First-principles data

formula	case	functional	calculated smallest direct gap [eV]
CuPt-ordered Ga₀.₅Al₀.₅As	at a pressure of 0.5 GPa	HSE06@PBE	1.426